Computed values

monoclinic HfO2, carbon–tin defect pair (C_O–Sn_Hf), O site, CN = 3 (Hf), d_avg = 2.08 Å, M = 0 μB (q = +2), 1 μB (q = +1), metastable at q = +2; HISS (remark: a lower electronic state was found; one charge is never the lowest (negative U); the host also self-traps holes; such values missed their lab check); vertical emission energy for radiative hole capture at charge state +1: 1.41 eV; vertical excitation energy from the VBM to the defect level, initial charge state +2: 4.21 eV
α-Al2O3 [#167], carbon–hydrogen defect pair (C_O–H_i), overall spin moment 0 μB when the defect charge is +1, 1 μB when it is 0; r²SCAN (remark: a lower electronic state was found; such energies were too low in their lab check); Eem for electron capture at q = +1 (vertical, if radiative): 1.10 eV; vertical absorption energy for exciting an electron from the defect at charge 0 to the conduction band: 7.08 eV; vertical emission energy for radiative hole capture at charge state 0: 0.07 eV; vertical excitation energy from the VBM to the defect level, initial charge state +1: 6.05 eV